Calculated properties

Q: What does r2SCAN give for Sr2YPtO6 (P21/c)?
A: The volume dependence of the magnetic moment, ∂ln m/∂ln V is 0.10 and the inverse volume compressibility is 149 GPa.

Task: estimate the r2SCAN result for ScFe$_3$Si$_2$ (P6/mmm).
Answer: volume dependence of the magnetic moment, ∂ln m/∂ln V 1.23 and inverse volume compressibility 150 GPa

Q: What does r2SCAN+U give for Ag$_2$NiRhO$_4$ (P2/m)?
A: The volume dependence of the magnetic moment, ∂ln m/∂ln V is 0.78 and the inverse volume compressibility is 141 GPa.

Task: estimate the r2SCAN result for VNi$_4$Ir (C2/m).
Answer: volume dependence of the magnetic moment, ∂ln m/∂ln V 10.4 and inverse volume compressibility 244 GPa

Task: estimate the r2SCAN+rVV10 result for Ba$_4$Ga$_2$O (P2$_1$/m).
Answer: volume dependence of the magnetic moment, ∂ln m/∂ln V 0.71 and inverse volume compressibility 17.8 GPa

Q: What does r2SCAN give for MnFe$_6$Co (R$\bar{3}$m)?
A: The volume dependence of the magnetic moment, ∂ln m/∂ln V is 0.43 and the inverse volume compressibility is 173 GPa.

Q: What does r2SCAN give for FeNi4Ga (C2/m)?
A: The volume dependence of the magnetic moment, ∂ln m/∂ln V is 0.95 and the inverse volume compressibility is 193 GPa.

Task: estimate the r2SCAN result for Fe$_2$Pd$_3$Pt$_2$ (C2/m).
Answer: volume dependence of the magnetic moment, ∂ln m/∂ln V 0.15 and inverse volume compressibility 195 GPa